DFT results

Ti₃MoCuNi in I4/mmm by WC (remark: doubtful: it includes the strain energy of another functional's geometry) -> energy of mixing from Ti3MoCu2 and Ti3MoNi2 in the P4/mmm structure 2.794 meV/atom